Calculated properties

compound & space group & case & theory & volume in RPBE [Å³ per atom] & formation energy in RPBE [eV per atom] \\
\hline
Sr2ScO3Cl & P4/nmm & compare: mixture & RPBE & 18.22 & -2.859 \\